Formula	Symmetry	System	Theory	Remark	Result
NbTaO4	Pmn2_1	at 20 GPa	PBEsol	-	density of states within about 0.4 eV of the Fermi level 0.363 states/eV per atom
VGe2	Fddd	-	rMS-RPBEl	-	density of states within about 0.4 eV of the Fermi level 0.516 states/eV per atom
TiTa4Hf3Si4	Amm2	+2% biaxial strain in the (001) plane	PBEsol	-	density of states within about 0.4 eV of the Fermi level 0.551 states/eV per atom; energy relative to the unstrained cell 14.82 meV/atom; mean in-plane stress, positive in tension 6.850 GPa
In3Co	P4_2/mnm	+1.6% biaxial strain in the (100) plane	PBEsol	-	density of states within about 0.4 eV of the Fermi level 0.458 states/eV per atom; energy relative to the unstrained cell 4.823 meV/atom; mean in-plane stress, positive in tension 2.297 GPa
Ga2Ni3Mn	P-3m1	spins parallel	r²SCAN	-	density of states within about 0.4 eV of the Fermi level 0.561 states/eV per atom; spin polarisation near the Fermi level -25.34 %; largest spin moment on one atom 3.787 μB
Mo2TaZrS8	Pmm2	-	HSE06	-	density of states within about 0.4 eV of the Fermi level 0.270 states/eV per atom
ZrTi3B2	P-1	+0.75% biaxial strain in the (100) plane	r²SCAN	-	density of states within about 0.4 eV of the Fermi level 0.704 states/eV per atom; energy relative to the unstrained cell 1.633 meV/atom; mean in-plane stress, positive in tension 2.435 GPa
GaCa2Te4	P2_1/m	on the lattice of Ba2GaTe4	optB88-vdW	-	density of states within about 0.4 eV of the Fermi level 0.122 states/eV per atom
Ta3O8	Pmma	-1.5% uniaxial strain along [010]	PBEsol	-	density of states within about 0.4 eV of the Fermi level 0.420 states/eV per atom; energy relative to the unstrained cell 5.103 meV/atom; uniaxial stress, positive in tension -7.915 GPa
MoNbSe4	R3m	at 4 GPa	GFN1-xTB (tight binding)	-	density of states within about 0.4 eV of the Fermi level 0.533 states/eV per atom
Hf2CuCeN4	Cmcm	+2.4% biaxial strain in the (001) plane	PBEsol	-	density of states within about 0.4 eV of the Fermi level 0.934 states/eV per atom; spin polarisation near the Fermi level 44.23 %; largest spin moment on one atom 0.407 μB; energy relative to the unstrained cell 20.70 meV/atom; mean in-plane stress, positive in tension 10.97 GPa
CuGeO3	P21/c	+1.5% biaxial strain in the (001) plane	PBEsol	-	density of states within about 0.4 eV of the Fermi level 0.467 states/eV per atom; energy relative to the unstrained cell 2.707 meV/atom; mean in-plane stress, positive in tension 3.091 GPa
InCo3Mn2	P-3m1	-	PBEsol	doubtful	density of states within about 0.4 eV of the Fermi level 0.834 states/eV per atom; spin polarisation near the Fermi level 51.20 %
Ca3ZrTiRuO9	Amm2	-	PBEsol	-	density of states within about 0.4 eV of the Fermi level 0.230 states/eV per atom; spin polarisation near the Fermi level -6.10 %; largest spin moment on one atom 0.482 μB
Hf12Te3S	P1	+3.6% biaxial strain in the (001) plane	PBEsol	-	density of states within about 0.4 eV of the Fermi level 0.710 states/eV per atom; energy relative to the unstrained cell 35.61 meV/atom; mean in-plane stress, positive in tension 7.149 GPa
NiFe2Nb3	I4/mmm	-	HSE06	-	density of states within about 0.4 eV of the Fermi level 0.625 states/eV per atom; spin polarisation near the Fermi level 20.94 %; largest spin moment on one atom 2.732 μB
Fe6CoPtNi4	Amm2	-	r²SCAN	-	density of states within about 0.4 eV of the Fermi level 0.692 states/eV per atom; spin polarisation near the Fermi level -61.39 %; largest spin moment on one atom 3.079 μB
Sn2CuSb3	Cm	-1% biaxial strain in the (001) plane	PBEsol	-	density of states within about 0.4 eV of the Fermi level 0.239 states/eV per atom; energy relative to the unstrained cell 1.991 meV/atom; mean in-plane stress, positive in tension -0.975 GPa
Al3Cu3Ni3NbTi2	Imm2	at 5 GPa	HSE06	-	density of states within about 0.4 eV of the Fermi level 0.217 states/eV per atom
CdSiAs2	Amm2	-	LAK	-	density of states within about 0.4 eV of the Fermi level 0.224 states/eV per atom
C18H12CuS12	P-1	-	N12	-	density of states within about 0.4 eV of the Fermi level 0.144 states/eV per atom
HfNb2Pd15Si3	Cmmm	+0.8% uniaxial strain along [010]	BEEF-vdW	-	density of states within about 0.4 eV of the Fermi level 0.654 states/eV per atom
W4HfSe10	P-3m1	-	vdW-DF-C09	-	density of states within about 0.4 eV of the Fermi level 0.464 states/eV per atom
RuScHf	Pmmm	-	TPSS	-	density of states within about 0.4 eV of the Fermi level 0.815 states/eV per atom
PbSn4HgSe6	P2/m	+3% biaxial strain in the (010) plane, other dimensions held	PBEsol	-	density of states within about 0.4 eV of the Fermi level 0.252 states/eV per atom; energy relative to the unstrained cell 15.90 meV/atom; mean in-plane stress, positive in tension 3.023 GPa
Sc3Y3AsTe5	Cm	-	HSE06	-	density of states within about 0.4 eV of the Fermi level 0.390 states/eV per atom
ScSrS2	R-3m	-	r²SCAN	-	density of states within about 0.4 eV of the Fermi level 0.433 states/eV per atom
MgGeN2	R-3m	on the lattice of MnGeN2	PBEsol	-	density of states within about 0.4 eV of the Fermi level 0.593 states/eV per atom
Co2Mo3Fe9	Amm2	-	PBEsol	-	density of states within about 0.4 eV of the Fermi level 1.074 states/eV per atom; spin polarisation near the Fermi level -16.23 %; largest spin moment on one atom 2.487 μB
Nb4HfSe7Te3	P3m1	-	HSE06	-	density of states within about 0.4 eV of the Fermi level 0.409 states/eV per atom
TiWCo9Cu	R3m	-0.75% uniaxial strain along [1-100]	r²SCAN	doubtful	density of states within about 0.4 eV of the Fermi level 0.801 states/eV per atom; spin polarisation near the Fermi level -64.36 %; largest spin moment on one atom 1.663 μB; energy relative to the unstrained cell 0.420 meV/atom; uniaxial stress, positive in tension -1.508 GPa
Al6NbTi	Cmme	at 2 GPa	r²SCAN	-	density of states within about 0.4 eV of the Fermi level 0.285 states/eV per atom